{"compound": "Y3RhPt2GaSn2", "space_group": "Amm2", "method": "DFT-r2SCAN", "states at Fermi level with spin-orbit coupling [per eV per atom]": 0.48}